First-principles data

harmonic transition-state theory on r2SCAN+rVV10//rev-vdW-DF2 predicts that Ta(NH$_2$)(HF)F$_3$* → Ta(NH$_2$)F$_3$* + HF* on TaN(10$\bar{1}$1) (ε phase, N-term.) (remark: the same calculation in rev-vdW-DF2 missed its lab check on barriers; freeing the products takes more than this barrier; a reactant or product has no intact minimum) has a log10 of the rate constant of the forward reaction in s⁻¹ at 200 °C of 10.8, a log10 of the rate constant of the forward reaction in s⁻¹ at 300 °C of 11.1 and a log10 of the rate constant of the forward reaction in s⁻¹ at 400 °C of 11.4. PBE0-D3(BJ) predicts that gaseous BH2N(C(CH3)(NCH(CH3)2))(CH(CH3)2) has a μ$_D$ of 3.70 D, an E(HOMO) of -6.23 eV, a calculated ΔE$_{HOMO}$-LUMO of 5.87 eV, a zero-point vibrational energy of 700.6 kJ mol⁻¹ and a standard molar entropy at 298 K of 495 J/(mol K). r2SCAN with half a core hole predicts that an O atom (neighbours Ga at 1.91 Å (which has 5 O), In at 2.16 Å (5 O), In at 2.17 Å (5 O), In at 2.22 Å (6 O)) in InGaZnO$_4$ in the amorphous phase (pristine, quenched model 4, 1 eV broadening, energies calibrated against the measured ZnO peak) (remark: not checked against measurements; a learned potential made the glass) has a X-ray absorption cross-section σ at O K-edge peak 1 of 4 of 1.16 Mb, a cross section at the 2nd of 4 maxima in the O K-edge NEXAFS of 1.02 Mb, an oxygen K-edge X-ray absorption cross section at peak 3 of 4 of 0.64 Mb and a photoabsorption cross-section σ at O K-edge peak 4 of 4 of 0.46 Mb. r2SCAN meta-GGA predicts that Cl on O's site in amorphous In-Ga-Zn oxide (In:Ga:Zn = 2:2:1) (at an O site originally bonded to Ga at 1.83 Å, Ga at 1.87 Å, In at 2.19 Å, Fermi level at the conduction band minimum, against ½Cl2 and ½O2) (remark: a learned potential made the glass; not checked against measurements; one site in one model) has an E^f (q = +1) of 2.63 eV. r2SCAN+rVV10 gives the reaction SnH2* → SnH* + H* (decomposition of an adsorbed fragment; the group's H moves to a surface Si atom that is two bonds from its site) bridging the two atoms of one dimer (Si and Si) on Si(001)-(2×1), bare except at the reaction site (2.36 nm² supercell) (remark: this method missed its lab check on barriers; the path was followed in a higher electronic state) an activation energy barrier (E$_a$) of 0.52 eV and a barrier for the reverse reaction of 1.21 eV. ωB97X-D3(BJ) gives the transition state of the gas-phase ligand exchange VOCl3 + AlH3 → VH(O)Cl2 + AlH2Cl (singlet path) an imaginary frequency ν‡ (absolute value) of 218 cm⁻¹, a r_V–Al (extra reactant–reactant bond) of 2.69 Å, a Mayer bond order (MBO) of the additional V–Al bond linking the reactants of 0.24, a r_O–Al (extra reactant–reactant bond) of 1.85 Å, a Mayer bond order (MBO) of the additional O–Al bond linking the reactants of 0.68 and a q$_{Hirshfeld}$ (first reactant fragment) of -0.20 e. HSE06 on r2SCAN geometries predicts that the recoil ejection of OH from the surface of α-quartz SiO2(10-10) with 7.6 vicinal silanols per nm² (OH launched as a whole along the outward normal, its O having 1 bond to surface Si and lying 0.01 Å below the outermost atom, 1.31 nm² surface cell, T = 0 K) (remark: not checked against measurements) has an energy cost of removing a neutral OH group with both fragment and surface held rigid of 6.32 eV. scalar-relativistic r2SCAN predicts that the oxygen–titanium neutral-atom pair in isolation (interaction energy as a fraction of the bare internuclear repulsion, lowest state identified) (remark: not checked against measurements) has a screening function at r = 0.125 Å of 0.438, a screening function at r = 0.15 Å of 0.385, a screening function at r = 0.2 Å of 0.297, a screening function at r = 0.25 Å of 0.231, a screening function at r = 0.3 Å of 0.184 and a screening function at r = 0.35 Å of 0.150. r2SCAN-D4//PBE0-D3(BJ) gives the gas-phase reaction MoF3(OH)2 → MoF3(OH) + OH (remark: not checked against measurements) a bond dissociation energy at 298 K (as an enthalpy) of 360.0 kJ mol⁻¹. ωB97M-V//ωB97X-D3(BJ) gives the reaction PtO(OH)⁺(g) → PtO(g) + OH⁺(g) (remark: not checked against measurements; unsure, as CCSD(T) disagrees; the double hybrid and the other functionals disagree) a dissociation energy at 0 K of 6.39 eV. B2GP-PLYP-D3(BJ)//ωB97X-D3(BJ) predicts that gaseous NiCl2 (name: nickel dichloride) (remark: not checked against measurements; an electronic state is unsure) has a vertical electron affinity of 3.35 eV. r2SCAN with HSE06 band edges predicts that the Ru interstitial in zinc-blende AlP (No. 216) (remark: a lower state may be missing; such peaks were too low in GaN) has a PL peak position for radiative electron capture by the +2 charge state of 1.12 eV.